Calculated properties

SrCoNi2 [R-3m] by DFT-LDA (remark: without LO-TO splitting) -> ω_max(Γ) 297 cm⁻¹